First-principles data

* Y3NiPd2In3 [P-62m, no. 189]: r2SCAN interband imaginary permittivity ε″ at 0.5 eV 34, interband imaginary permittivity ε″ at 0.75 eV 29, interband imaginary permittivity ε″ at 1 eV 33, interband imaginary permittivity ε″ at 1.25 eV 27, interband imaginary permittivity ε″ at 1.5 eV 18, interband imaginary permittivity ε″ at 2 eV 18
* BaMgAu2Sn [I-4m2, no. 119]: r2SCAN interband imaginary permittivity ε″ at 3 eV 11, interband imaginary permittivity ε″ at 5 eV 5.2
* Ti5Ta5Mo2 [C2/m]: r2SCAN interband imaginary permittivity ε″ at 3 eV 18, interband imaginary permittivity ε″ at 5 eV 14
* La2ZrNi9 [R-3m, no. 166]: r2SCAN interband imaginary permittivity ε″ at 3 eV 16, interband imaginary permittivity ε″ at 5 eV 9.2
* Zr6C2NSe3 [C2/m, no. 12]: r2SCAN interband imaginary permittivity ε″ at 3 eV 11, interband imaginary permittivity ε″ at 5 eV 10
* PtAl3 [Cmcm, no. 63]: r2SCAN interband imaginary permittivity ε″ at 3 eV 18, interband imaginary permittivity ε″ at 5 eV 7.0
* Zr2CSb [R-3m, no. 166]: r2SCAN interband imaginary permittivity ε″ at 3 eV 12, interband imaginary permittivity ε″ at 5 eV 11
* Zr2TiIr2 [Immm]: r2SCAN interband imaginary permittivity ε″ at 3 eV 17, interband imaginary permittivity ε″ at 5 eV 11
* Y4Ru7Ge6 [Im-3m, no. 229]: r2SCAN interband imaginary permittivity ε″ at 0.5 eV 47, interband imaginary permittivity ε″ at 0.75 eV 38, interband imaginary permittivity ε″ at 1 eV 29, interband imaginary permittivity ε″ at 1.25 eV 30, interband imaginary permittivity ε″ at 1.5 eV 23, interband imaginary permittivity ε″ at 2 eV 27
* Sc4SbPTe2 [P2/m, no. 10]: r2SCAN interband imaginary permittivity ε″ at 3 eV 9.7, interband imaginary permittivity ε″ at 5 eV 8.6
* Y2NiIrGa4 [Amm2, no. 38]: r2SCAN interband imaginary permittivity ε″ at 0.5 eV 58, interband imaginary permittivity ε″ at 0.75 eV 29, interband imaginary permittivity ε″ at 1 eV 25, interband imaginary permittivity ε″ at 1.25 eV 21, interband imaginary permittivity ε″ at 1.5 eV 24, interband imaginary permittivity ε″ at 2 eV 21
* MgAu8Zn2 [C2/m]: r2SCAN interband imaginary permittivity ε″ at 3 eV 7.5, interband imaginary permittivity ε″ at 5 eV 4.4
* LaPd4Au [F-43m, no. 216]: r2SCAN interband imaginary permittivity ε″ at 0.5 eV 51, interband imaginary permittivity ε″ at 0.75 eV 27, interband imaginary permittivity ε″ at 1 eV 18, interband imaginary permittivity ε″ at 1.25 eV 26, interband imaginary permittivity ε″ at 1.5 eV 23, interband imaginary permittivity ε″ at 2 eV 20
* SrCaPt4 [F-43m]: r2SCAN interband imaginary permittivity ε″ at 0.5 eV 59, interband imaginary permittivity ε″ at 0.75 eV 27, interband imaginary permittivity ε″ at 1 eV 24, interband imaginary permittivity ε″ at 1.25 eV 23, interband imaginary permittivity ε″ at 1.5 eV 36, interband imaginary permittivity ε″ at 2 eV 16
* Nb4Rh5Ga [Pmmm, no. 47]: r2SCAN interband imaginary permittivity ε″ at 3 eV 19, interband imaginary permittivity ε″ at 5 eV 14
* Pd4CuGa [Cmmm, no. 65]: r2SCAN interband imaginary permittivity ε″ at 0.5 eV 59, interband imaginary permittivity ε″ at 0.75 eV 35, interband imaginary permittivity ε″ at 1 eV 33, interband imaginary permittivity ε″ at 1.25 eV 27, interband imaginary permittivity ε″ at 1.5 eV 22, interband imaginary permittivity ε″ at 2 eV 14
* Ti2TaNb [Cmcm, no. 63]: r2SCAN interband imaginary permittivity ε″ at 0.5 eV 72, interband imaginary permittivity ε″ at 0.75 eV 44, interband imaginary permittivity ε″ at 1 eV 32, interband imaginary permittivity ε″ at 1.25 eV 25, interband imaginary permittivity ε″ at 1.5 eV 20, interband imaginary permittivity ε″ at 2 eV 14
* Y3Mg3Ag2 [P-62m, no. 189]: r2SCAN interband imaginary permittivity ε″ at 0.5 eV 64, interband imaginary permittivity ε″ at 0.75 eV 52, interband imaginary permittivity ε″ at 1 eV 33, interband imaginary permittivity ε″ at 1.25 eV 22, interband imaginary permittivity ε″ at 1.5 eV 16, interband imaginary permittivity ε″ at 2 eV 14
* TaNiP2 [Pnma, no. 62]: r2SCAN interband imaginary permittivity ε″ at 3 eV 14, interband imaginary permittivity ε″ at 5 eV 14
* Hf3Pt5 [P4/mmm, no. 123]: r2SCAN interband imaginary permittivity ε″ at 0.5 eV 39, interband imaginary permittivity ε″ at 0.75 eV 25, interband imaginary permittivity ε″ at 1 eV 19, interband imaginary permittivity ε″ at 1.25 eV 16, interband imaginary permittivity ε″ at 1.5 eV 10, interband imaginary permittivity ε″ at 2 eV 8.9
* Lu5Si3 [P63/mcm, no. 193]: r2SCAN interband imaginary permittivity ε″ at 3 eV 13, interband imaginary permittivity ε″ at 5 eV 7.5
* CoIrP [F-43m]: r2SCAN interband imaginary permittivity ε″ at 3 eV 14, interband imaginary permittivity ε″ at 5 eV 8.7
* Mg2AgAu5 [I4/mmm, no. 139]: r2SCAN interband imaginary permittivity ε″ at 0.5 eV 56, interband imaginary permittivity ε″ at 0.75 eV 19, interband imaginary permittivity ε″ at 1 eV 11, interband imaginary permittivity ε″ at 1.25 eV 7.2, interband imaginary permittivity ε″ at 1.5 eV 4.9, interband imaginary permittivity ε″ at 2 eV 6.5
* CaLaAg4 [Imm2]: r2SCAN interband imaginary permittivity ε″ at 0.5 eV 84, interband imaginary permittivity ε″ at 0.75 eV 44, interband imaginary permittivity ε″ at 1 eV 34, interband imaginary permittivity ε″ at 1.25 eV 27, interband imaginary permittivity ε″ at 1.5 eV 19, interband imaginary permittivity ε″ at 2 eV 10